Computed values

B20 NiSi (space group P2₁3, No. 198), +1.5% axial strain in the [110] direction
functional: PBE
density ρ: 6.223 g/cm³
⟨dNN⟩: 2.370 Å
minimum first-shell coordination distance d_min of Si: 2.360 Å
d_max from Si to its first coordination shell: 2.465 Å
⟨ε⊥⟩: -0.582 %
measured: unstrained NiSi (B31 (MnP type), Pnma): density = 5.86 g/cm³

LiZrC4 (space group P-1)
functional: PBEsol
density ρ: 3.497 g/cm³
⟨dNN⟩: 1.597 Å
lattice parameter a: 3.498 Å
length of lattice vector b: 3.579 Å
unit-cell edge length c: 6.092 Å
mean distance between the lithium site and the 10 closest atoms: 2.556 Å

SiGe (space group Pmma)
functional: r2SCAN
density ρ: 3.920 g/cm³
⟨dNN⟩: 2.385 Å

Sb₂PAs (space group R3m, No. 160)
functional: PBE
density ρ: 5.050 g/cm³
⟨dNN⟩: 2.647 Å
lattice parameter a: 4.895 Å
unit-cell edge length c: 16.61 Å
mean distance between the antimony site and the 4 closest atoms: 2.784 Å

titanium aluminum nitride (Ti₃AlN₄) (space group R3̄m, No. 166)
functional: r2SCAN
density ρ: 5.104 g/cm³
⟨dNN⟩: 2.069 Å
lattice parameter a: 2.956 Å
unit-cell edge length c: 29.22 Å
mean distance between the titanium site and the 6 closest atoms: 2.115 Å

Hf3Zr3WN7 (space group I4mm)
functional: PBE
density ρ: 11.11 g/cm³
⟨dNN⟩: 2.239 Å
lattice parameter a: 3.203 Å
unit-cell edge length c: 31.79 Å
mean distance between the tungsten site and the 6 closest atoms: 2.261 Å

NiAs-type BiPt
functional: PBEsol
density ρ: 14.85 g/cm³
⟨dNN⟩: 2.804 Å
lattice parameter a: 4.364 Å
unit-cell edge length c: 5.480 Å
mean distance between the platinum site and the 8 closest atoms: 2.836 Å
measured: a = 4.315, c = 5.49 Å (NiAs type, powder, 298 K, X-ray diffraction)

intermetallic AlCu (space group R3̄m, No. 166)
functional: r2SCAN
density ρ: 5.647 g/cm³
⟨dNN⟩: 2.587 Å
lattice parameter a: 2.740 Å
unit-cell edge length c: 12.28 Å
smallest separation between any copper atom and another atom: 2.587 Å
measured: AlCu (body-centered orthorhombic): density = 5.13 g/cm³

TiVSi4 (space group Amm2)
functional: PBE
density ρ: 4.261 g/cm³
⟨dNN⟩: 2.484 Å
lattice parameter a: 3.568 Å
length of lattice vector b: 3.484 Å
unit-cell edge length c: 13.24 Å
mean distance between the vanadium site and the 10 closest atoms: 2.610 Å

Hf₂NTe (space group Pmm2, No. 25)
functional: PBE
remark: doubtful
density ρ: 11.46 g/cm³

yttrium zinc gallium carbide (Y₆ZnGaC₂) (space group Fm3̄m, No. 225)
functional: PBEsol
density ρ: 5.154 g/cm³
⟨dNN⟩: 2.606 Å
lattice parameter a: 9.628 Å
mean distance between the zinc site and the 12 closest atoms: 3.404 Å

magnesium zinc oxide (MgZn₂O₃) (space group P3m1, No. 156), ordered, space group P3m1, 17% unlike pairs
functional: PBE
density ρ: 4.571 g/cm³
⟨dNN⟩: 1.997 Å
lattice parameter a: 3.291 Å
unit-cell edge length c: 15.73 Å

InGa2Al3As6 (space group P31m)
functional: r2SCAN
density ρ: 4.588 g/cm³
⟨dNN⟩: 2.469 Å
lattice parameter a: 7.016 Å
unit-cell edge length c: 6.662 Å
mean distance between the arsenic site and the 4 closest atoms: 2.488 Å

intermetallic MnFe₂Pt₃ (space group P2/m, No. 10)
functional: PBE
density ρ: 14.52 g/cm³
⟨dNN⟩: 2.649 Å
lattice parameter a: 4.641 Å
length of lattice vector b: 2.781 Å
unit-cell edge length c: 6.671 Å
β (conventional cell): 92.54 degrees

PbSi3 (space group P2/m)
functional: r2SCAN
density ρ: 5.010 g/cm³
⟨dNN⟩: 2.435 Å
lattice parameter a: 5.833 Å
length of lattice vector b: 4.071 Å
unit-cell edge length c: 8.135 Å
β (conventional cell): 90.35 degrees

potassium lanthanum titanium oxide (KLaTi₂O₆) (space group Pmm2, No. 25)
functional: r2SCAN
density ρ: 5.140 g/cm³
lattice parameter a: 3.900 Å
length of lattice vector b: 7.829 Å
unit-cell edge length c: 3.912 Å
mean distance between the titanium site and the 6 closest atoms: 1.963 Å